Relaxed structures from a DFT study of a Ga vacancy near the interface of SiO2 on the polar faces of Al0.25Ga0.75N

They can include metastable forms and reference structures, such as a clean host or a free molecule. Learned potentials proposed many of the starting structures, and made any amorphous part.

A periodic cell (Al40Ga117H12N150O146Si66, charge +1), relaxed in HSE06:
531
Lattice="11.0371 11.4701 0 -11.9201 11.4701 0 0.8757 -0.6175 24.9292" pbc="T T T"
N -9.149 8.862 0.44
N -2.992 7.169 0.471
N 5.62 7.767 0.506
N -3.279 18.627 0.495
N -6.839 11.098 0.592
N -2.083 4.143 0.668
N 0.144 6.445 0.671
N -6.052 7.943 0.674
N -2.475 15.587 0.661
N 5.798 16.336 0.724
N -5.642 16.375 0.723
N 2.877 17.193 0.705
N -0.227 17.92 0.709
N 3.285 5.718 0.817
N 7.82 10.29 0.83
N 4.581 11.211 0.751
N 6.788 13.355 0.843
N 0.619 14.866 0.828
N -1.125 21.044 0.846
N -1.102 1.12 0.925
N 1.051 3.397 0.854
N -0.747 9.531 0.868
N -3.699 10.31 0.859
N -10.018 11.905 0.874
N 1.484 11.942 0.922
N -1.485 12.56 0.926
N -4.656 13.37 0.85
N 3.69 14.134 0.967
N -7.737 14.166 0.956
Ga -3.463 5.393 1.239
Ga -7.365 9.321 1.21
Ga -3.824 16.872 1.247
Ga -0.351 4.663 1.333
Ga -1.222 7.688 1.263
Ga -4.268 8.503 1.31
Ga 7.19 8.477 1.285
Al -10.394 10.08 1.287
Al 0.927 10.215 1.298
Ga -8.157 12.329 1.331
Ga -0.736 16.179 1.328
Ga 1.52 18.516 1.265
Ga -1.554 19.189 1.269
Ga 2.822 3.919 1.449
Al 5.077 6.234 1.38
Al 9.508 10.837 1.443
Ga 6.43 11.529 1.352
Ga -5.115 11.561 1.366
Ga -2.857 13.839 1.396
Ga 8.569 13.846 1.402
Ga 2.373 15.459 1.423
Al 4.596 17.641 1.357
Al 0.594 1.65 1.465
Ga 1.818 6.731 1.5
Al -2.012 10.844 1.462
Al 0.169 13.161 1.483
Ga 5.47 14.624 1.499
Ga -5.959 14.654 1.481
Ga 3.246 12.375 1.578
N -3.436 5.446 3.228
N -1.206 7.706 3.224
N 7.178 8.475 3.241
N -7.354 9.241 3.212
N -10.356 9.996 3.201
N 1.111 9.975 3.162
N -3.854 16.917 3.224
N -1.611 19.196 3.229
N 0.633 1.651 3.322
N -0.303 4.693 3.274
N 5.032 6.223 3.279
N 1.953 7.002 3.342
N -4.311 8.484 3.255
N -2.025 10.791 3.322
N 9.456 10.792 3.309
N -5.13 11.567 3.305
N 6.343 11.559 3.292
N -8.178 12.339 3.292
N 0.202 13.119 3.337
N -2.918 13.869 3.335
N 8.536 13.872 3.34
N -0.726 16.163 3.274
N 4.582 17.692 3.263
N 1.556 18.495 3.251
N 2.823 4.004 3.37
N -5.981 14.686 3.392
N 5.474 14.674 3.409
N 2.383 15.479 3.357
N 4.125 9.226 3.468
N 3.281 12.354 3.455
Ga -2.088 4.201 3.925
Al 3.314 5.744 3.95
Ga 0.125 6.468 3.948
Ga -2.976 7.215 3.905
Al -6.048 7.991 3.863
Al 5.425 8.017 3.89
Al -9.076 8.77 3.882
Al 2.433 8.784 3.917
Ga -0.695 9.488 3.874
Ga -3.815 10.273 3.927
Ga 7.664 10.262 3.914
Ga -6.891 11.028 3.923
Ga -9.956 11.808 3.882
Ga 1.501 11.798 3.946
Ga -1.581 12.594 3.945
Ga 9.887 12.59 3.931
Ga -2.502 15.679 3.92
Al 5.887 16.445 3.918
Al -5.572 16.458 3.919
Al 2.838 17.232 3.908
Ga -0.25 17.954 3.881
Ga -3.388 18.7 3.887
Ga -1.118 20.978 3.872
Ga 1.041 3.438 3.955
Ga 4.593 10.975 3.963
Ga 6.771 13.333 3.974
Ga -4.686 13.353 3.967
Ga -7.765 14.133 3.952
Ga 3.696 14.165 4.013
Ga 0.609 14.919 3.96
N 3.25 5.757 5.833
N -2.951 7.245 5.85
N -6.054 8.028 5.772
N 5.459 8 5.818
N -0.7 9.508 5.811
N -9.969 11.818 5.822
N -5.572 16.438 5.812
N 5.895 16.445 5.812
N 2.806 17.232 5.809
N -0.235 17.921 5.849
N -3.373 18.715 5.84
N 1.977 20.216 5.806
N -1.128 20.988 5.813
N 1.005 3.448 5.879
N -2.029 4.213 5.867
N 0.18 6.443 5.883
N 2.373 8.731 5.852
N -3.847 10.308 5.875
N 7.635 10.309 5.872
N -6.868 11.013 5.882
N 4.62 11.033 5.938
N 1.492 11.801 5.864
N -1.589 12.583 5.87
N 9.888 12.585 5.861
N -4.712 13.312 5.897
N 6.761 13.313 5.906
N -7.787 14.125 5.884
N 3.683 14.141 5.932
N 0.568 14.916 5.884
N -2.46 15.683 5.864
Al 1.934 6.979 6.446
Al 4.157 9.249 6.409
Al -7.324 9.257 6.448
Ga 9.44 10.78 6.447
Al 1.502 18.459 6.422
Ga 0.625 1.623 6.474
Ga 2.794 3.958 6.464
Al -0.293 4.685 6.473
Ga -3.392 5.462 6.522
Ga 5.042 6.245 6.52
Ga -1.178 7.747 6.48
Ga -4.299 8.508 6.501
Ga 7.197 8.502 6.508
Ga 1.053 10.021 6.491
Ga -2.04 10.782 6.455
Al -5.142 11.561 6.484
Al 6.338 11.559 6.503
Ga -8.208 12.317 6.478
Ga 3.272 12.313 6.498
Ga 0.181 13.098 6.495
Ga -2.925 13.872 6.461
Ga 8.549 13.865 6.46
Ga -6.004 14.661 6.492
Ga 5.473 14.663 6.507
Ga 2.346 15.445 6.479
Al -0.723 16.17 6.458
Ga -3.821 16.937 6.515
Ga 4.582 17.72 6.502
Ga -1.599 19.214 6.457
Ga 0.629 21.508 6.455
N -0.29 4.661 8.347
N 1.936 6.949 8.341
N 4.19 9.227 8.349
N -0.727 16.139 8.339
N 1.501 18.435 8.322
N 0.658 1.579 8.412
N 2.819 3.915 8.393
N -1.196 7.772 8.416
N -7.288 9.233 8.359
N -10.4 10.096 8.416
N 1.066 10.093 8.441
N -2.03 10.766 8.387
N 9.452 10.768 8.382
N -5.148 11.579 8.375
N 6.337 11.581 8.395
N -8.237 12.357 8.428
N 3.234 12.358 8.45
N 0.214 13.052 8.429
N -2.931 13.856 8.376
N 8.546 13.856 8.376
N -6.042 14.699 8.442
N 2.373 15.397 8.405
N -1.628 19.241 8.402
N -3.434 5.443 8.47
N -6.407 6.248 8.493
N 5.074 6.238 8.506
N -4.336 8.482 8.46
N 7.155 8.482 8.47
N 5.436 14.701 8.454
N -3.872 16.914 8.466
Ga 0.121 6.459 8.946
Ga 2.398 8.76 8.901
Al -7.791 14.147 8.939
Al 3.682 14.149 8.944
Ga -0.311 17.935 8.939
Ga 1.952 20.233 8.91
Ga 1.041 3.388 9.042
Ga -2.057 4.162 9.026
Ga 3.292 5.679 9.036
Ga -3.811 10.283 9.002
Ga 7.673 10.282 9.005
Ga -6.906 11.042 9.017
Ga 4.57 11.034 9.013
Al -9.955 11.842 9.04
Ga -1.603 12.571 8.98
Ga 9.877 12.571 8.972
Ga -4.7 13.38 9.021
Ga 6.778 13.38 9.031
Ga 0.598 14.864 9.05
Ga -2.494 15.637 9.021
Ga 2.846 17.161 9.036
Ga -2.96 7.239 9.11
Al -6.047 8.008 9.149
Al 5.434 8.009 9.139
Ga -0.695 9.537 9.095
Al 1.52 11.839 9.06
Al -5.586 16.422 9.143
Al 5.887 16.424 9.143
Ga -3.391 18.709 9.106
Ga -1.132 21.008 9.07
N 2.369 8.684 10.829
N -7.825 14.195 10.774
N 3.65 14.198 10.778
N 1.927 20.16 10.843
N -2.04 4.104 10.933
N 0.16 6.485 10.866
N -3.776 10.291 10.917
N 7.706 10.292 10.919
N -1.615 12.584 10.879
N 9.865 12.587 10.873
N -2.479 15.575 10.93
N -0.275 17.957 10.862
N 0.998 3.308 10.984
N 3.213 5.72 11.015
N -2.939 7.24 11.046
N -6.939 11.024 11
N 4.535 11.018 11.01
N -9.922 11.859 10.989
N 1.553 11.853 11.007
N -4.656 13.384 10.966
N 6.82 13.386 10.976
N 0.556 14.779 10.991
N 2.77 17.197 11.015
N -3.372 18.709 11.044
N -6.128 8.079 11.137
N 5.353 8.077 11.133
N -0.646 9.576 11.085
N -5.598 16.403 11.104
N 5.878 16.404 11.101
N -1.084 21.049 11.069
Al 1.884 6.953 11.151
Al 1.443 18.426 11.173
Ga -0.275 4.672 11.528
Ga -10.296 10.051 11.55
Ga -2.039 10.831 11.549
Ga 9.443 10.831 11.536
Ga -5.119 11.583 11.51
Ga 6.357 11.58 11.511
Ga -8.112 12.466 11.477
Ga 3.364 12.467 11.482
Al -2.891 13.839 11.55
Ga -0.716 16.144 11.527
Al 0.554 1.537 11.554
Ga 2.756 3.892 11.646
Al -7.526 9.336 11.646
Al 3.947 9.325 11.633
Ga 1.188 10.038 11.574
Al 0.112 13.006 11.561
Al 8.587 13.837 11.552
Ga -6.089 14.552 11.573
Ga 5.384 14.552 11.576
Ga -3.313 5.406 11.665
Ga -1.141 7.735 11.742
Ga -4.254 8.541 11.679
Ga 7.227 8.539 11.672
Ga 2.315 15.364 11.651
Ga -3.751 16.877 11.667
Ga -1.578 19.207 11.738
Ga 4.978 6.223 11.801
Ga 4.536 17.689 11.801
O -6.821 13.471 13.026
O 4.632 13.466 13.027
O -8.76 9.73 13.095
O 2.64 9.679 13.084
O 0.24 0.934 13.164
H 2.808 3.784 13.168
O -0.212 12.415 13.174
O -2.609 13.603 13.241
O 8.887 13.603 13.24
H 2.37 15.268 13.175
O -0.099 5.149 13.263
H -0.94 7.845 13.261
O -4.999 11.387 13.279
O 6.505 11.403 13.28
O -0.548 16.623 13.261
H -1.367 19.324 13.256
O -2.785 5.252 13.38
O -3.951 8.915 13.446
O 7.537 8.916 13.437
O -3.235 16.72 13.386
O 4.964 6.109 13.634
O 4.522 17.526 13.629
O -2.406 11.043 13.717
O 9.086 11.04 13.729
Si 9.864 12.547 13.947
Si -1.627 12.551 13.95
Si -3.988 10.407 14.026
Si 7.502 10.405 14.022
Si -1.399 5.243 14.192
Si -1.847 16.701 14.194
Si -6.719 13.739 14.637
Si 4.764 13.759 14.632
O 2.8 19.151 14.647
Si -8.477 9.265 14.672
Si 2.967 9.296 14.676
O 3.28 7.729 14.755
O 4.33 10.126 14.84
O -5.554 14.878 14.823
O 5.93 14.908 14.756
Si 4.145 6.372 14.994
O -7.092 10.011 14.958
Si 3.681 17.821 14.969
O -8.205 14.173 15.107
O -1.315 4.011 15.229
O 3.005 5.23 15.229
O -1.403 6.559 15.176
O 3.292 14.177 15.155
O -1.758 15.461 15.221
O -1.845 18.006 15.189
O 2.555 16.682 15.257
O -0.837 1.461 15.477
O -4.562 10.478 15.547
O 6.892 10.452 15.533
O -6.333 12.473 15.546
O 5.207 12.514 15.544
O -1.295 12.922 15.484
O 1.155 3.245 15.693
O 0.717 14.688 15.683
Si 2.693 3.745 15.792
O -9.636 9.557 15.761
O 1.807 9.604 15.764
Si 5.354 10.934 15.791
Si 2.247 15.202 15.834
O -3.746 5.592 15.887
Si -6.105 10.913 15.858
O -4.175 17.021 15.93
Si -0.41 2.953 16.006
Si -0.848 14.412 16.005
Si -4.801 15.51 16.117
Si 6.67 15.549 16.054
O -6.453 6.574 16.338
Si -2.556 6.669 16.283
Si -2.993 18.111 16.302
O 5.062 6.534 16.364
O 8.588 8.233 16.516
O -2.894 8.258 16.52
O -0.66 9.707 16.594
O -1.041 21.068 16.612
O 7.688 14.487 16.72
O -3.774 14.447 16.77
Si 0.869 9.442 17.089
O 5.476 15.731 17.137
Si 0.495 20.835 17.102
O -5.973 15.707 17.221
Si -2.083 9.408 17.334
Si 9.434 9.362 17.323
O 4.834 10.567 17.267
O 3.028 3.765 17.352
O -6.562 10.6 17.37
O 2.516 15.234 17.408
O -0.867 3.039 17.571
O -2.967 10.735 17.648
O 8.598 10.729 17.593
O -1.278 14.521 17.574
Si 5.593 5.737 17.709
O -2.035 6.178 17.737
Si 5.132 17.223 17.657
O 0.964 7.971 17.817
O -2.466 17.65 17.764
O 0.657 19.381 17.842
Si -2.425 2.958 18.058
Si -2.823 14.419 18.094
O -10.104 10.508 18.182
O 1.323 10.579 18.175
O -4.579 6.27 18.484
O 6.918 6.248 18.559
Si 3.081 4.626 18.69
O 4.361 5.623 18.747
O 3.946 17.079 18.733
O 1.756 5.551 18.8
O -1.633 8.93 18.82
Si 4.88 11.028 18.806
O 8.398 13.044 18.845
Si 2.689 16.058 18.763
O -2.097 20.356 18.826
Si -3.073 5.768 18.91
Si -6.575 11.119 18.896
Si 7.987 11.496 18.905
O -2.975 13.045 18.907
Si -3.492 11.53 18.982
O -7.505 12.446 19.043
O 4.004 12.373 19.026
O 1.402 17.015 18.99
Si -3.475 17.228 18.956
O -2.908 4.157 19.054
Si 1.281 7.056 19.137
O 6.411 11.38 19.083
O -3.316 15.617 19.083
O -5.07 11.558 19.196
Si 0.988 18.558 19.222
O 4.353 9.739 19.668
Si -10.318 11.082 19.689
Si 1.143 11.13 19.701
O 1.985 1.172 19.838
O 3.24 3.467 19.794
O 2.948 14.885 19.836
O 2.54 7.777 19.855
O -7.038 9.878 19.852
O 2.223 19.33 19.926
O 1.646 12.639 19.957
Si -8.48 13.349 19.986
Si 9.886 9.832 20.145
O -0.389 10.933 20.139
O 11.111 10.868 20.122
Si 3.141 13.298 20.059
O 0.043 6.865 20.185
Si -1.58 9.848 20.16
O 8.578 10.758 20.228
O -0.289 18.454 20.228
O -2.613 6.496 20.273
O -2.912 10.736 20.274
O -2.943 17.91 20.324
Si 3.15 9.098 20.521
Si -8.237 9.163 20.68
O 2.004 10.204 20.709
O -9.416 10.268 20.755
Si -1.32 7.123 21.016
Si -1.669 18.621 21.028
O -1.434 8.717 21.289
O -1.927 20.198 21.3
O 3.949 13.25 21.453
O -7.827 13.321 21.453
O 5.398 11.096 21.89
O 3.502 8.668 22.067
O -7.848 8.722 22.201
O -5.9 11.639 22.238
O -1.41 6.459 22.534
Si 4.899 12.491 22.508
Si -6.811 12.893 22.593
O -1.592 18.006 22.564
O 6.115 8.065 22.718
O 1.302 7.304 22.998
Ga 6.061 9.846 22.994
O -5.4 8.726 23.207
O 4.917 15.637 23.23
O 1.162 18.809 23.25
O -0.003 4.22 23.264
O 2.797 4.827 23.333
Si 2.63 8.129 23.301
O -1.345 13.314 23.335
O 6.053 13.338 23.268
O -6.018 14.16 23.251
O -3.079 15.169 23.274
O -0.426 15.795 23.303
O 2.336 16.183 23.336
O -4.137 17.464 23.31
O -1.309 1.882 23.389
O -2.711 4.088 23.374
O 5.445 5.588 23.428
O -4.106 6.285 23.37
O 1.265 11.786 23.363
O 1.531 0.885 23.523
Ga -5.435 10.488 23.535
O 7.62 10.642 23.508
O 4.251 18.094 23.514
Si 2.295 19.884 23.542
Ga 1.112 5.571 23.599
O 8.696 8.246 23.574
O -2.802 8.329 23.563
O 10.286 10.338 23.595
O -3.66 10.934 23.595
Si -2.548 6.746 23.653
Si 6.451 6.918 23.749
O -9.433 9.899 23.676
O -1.106 10.233 23.675
O 3.8 12.002 23.67
O -7.81 12.205 23.738
Ga 6.568 15.115 23.687
Ga -4.789 15.471 23.721
Ga 0.786 17.071 23.677
Si -2.711 18.203 23.705
Si -1.294 3.43 23.783
Si -5.333 7.288 23.823
Si -1.597 14.824 23.769
Si 3.789 16.555 23.831
Ga -0.21 0.565 23.879
Ga -0.457 11.9 23.876
Si -2.607 9.837 24.025
Si 8.849 9.786 24
Si -9.197 11.448 24.049
Si 3.962 5.574 24.081
Si 2.509 11.182 24.117
O 3.532 7.18 24.321
O 2.329 9.462 24.261
N 5.006 10.062 24.672
H 7.597 12.713 24.749
H 1.539 14.265 24.735
H 1.952 2.741 24.761
H 0.036 9.012 24.781
H -3.764 12.71 24.758
H -0.298 20.505 24.756
H 4.609 13.439 24.882
H -6.791 13.651 24.874
